Within LAK on r²SCAN geometries, an O atom (bonded to 3 In and 1 Ga at 1.91 to 2.40 Å) in InGaZnO4 (amorphous) (quenched structure 8, no defects) (remark: such values missed their lab check; a learned potential made the glass) is found to have a ¹⁷O QCC (C_Q) of 3.76 MHz.